Simulation summary

Compound; Space group; Method; Result; measured
Ag; Im-3m, no. 229; DFT (r2SCAN); "mass density 10.27 g cm⁻³; average nearest-neighbor distance ⟨dNN⟩ 2.830 Å; lattice constant a 3.268 Å; smallest separation between any silver atom and another atom 2.830 Å"; Ag (Fm-3m): density 10.4 g/cm³ (isotropic)
Mg2Cd3S4Se; R3m, no. 160; DFT-PBE; "mass density 3.842 g cm⁻³; average nearest-neighbor distance ⟨dNN⟩ 2.521 Å; lattice constant a 4.178 Å; cell parameter along the c axis 50.86 Å; mean bond length between the Cd site and its 4 nearest neighbours 2.576 Å"; -